reaction Ir(hfac)(CO)2(g) + 1/4 CH3OH(g) → Ir(s) + Hhfac(g) + 9/4 CO(g), Hhfac: hexafluoroacetylacetone (enol), hfac: hexafluoroacetylacetonate / rev-vdW-DF2 (remark: this method missed its lab check, putting depositions too far uphill) / electronic energy of reaction 1.48 eV / Δ_rG at 200 °C, p_i = 1 bar for every gas -0.14 eV / Δ_rG at 300 °C, p_i = 1 bar for every gas -0.44 eV / Δ_rG at 400 °C, p_i = 1 bar for every gas -0.74 eV
reaction NiCp(NO)(g) + SiCl4(g) + 5 H2(g) → NiSi(s) + CpH(g) + 4 HCl(g) + NH3(g) + H2O(g) / optB88-vdW//rev-vdW-DF2 (remark: this method missed its lab check, putting depositions too far uphill) / electronic energy of reaction -0.93 eV / Δ_rG at 200 °C, p_i = 1 bar for every gas -0.84 eV / Δ_rG at 300 °C, p_i = 1 bar for every gas -0.93 eV / Δ_rG at 400 °C, p_i = 1 bar for every gas -1.00 eV
reaction 5 Ti(N(CH3)2)4(g) + 3 SiH3N(CH3)2(g) → Ti5Si3(s) + 23 CH3NCH2(g) + 16 H2(g) / r²SCAN+rVV10//rev-vdW-DF2 (remark: this method missed its lab check, putting depositions too far uphill) / electronic energy of reaction 34.13 eV / Δ_rG at 200 °C, p_i = 1 bar for every gas 9.75 eV / Δ_rG at 300 °C, p_i = 1 bar for every gas 5.52 eV / Δ_rG at 400 °C, p_i = 1 bar for every gas 1.25 eV
the reaction NiCp2(g) → Ni(s) + 5 C2H2(g) / rev-vdW-DF2 (remark: this method missed its lab check, putting depositions too far uphill) / electronic energy of reaction 9.61 eV / Δ_rG at 200 °C, p_i = 1 bar for every gas 5.98 eV / Δ_rG at 300 °C, p_i = 1 bar for every gas 5.31 eV / Δ_rG at 400 °C, p_i = 1 bar for every gas 4.64 eV